{"compound": "single Ir-for-Al substitution 2.1 Å under the mixed Al–Ru termination of RuAl(110)", "method": "r²SCAN+rVV10 on rescaled rev-vdW-DF2 geometries", "remark": "the same calculation in rev-vdW-DF2 missed its lab check on pure metals; the slab may have a lower magnetic state", "substitution energy (Ir taken from solid Ir, Al returned to solid Al) [eV]": 2.20, "segregation energy (from the like site 4.2 Å deep, negative if this site is favored) [eV]": -0.05}
{"compound": "Ge in place of one Si atom 3.4 Å below the Si/Ti-terminated TiSi(210) surface", "system": "axes b < c < a", "method": "r²SCAN+rVV10 on rescaled rev-vdW-DF2 geometries", "remark": "the same calculation in rev-vdW-DF2 missed its lab check on pure metals", "substitution energy (Ge taken from solid Ge, Si returned to solid Si) [eV]": 0.38, "segregation energy (from the like site 5.0 Å deep, negative if this site is favored) [eV]": 0.03}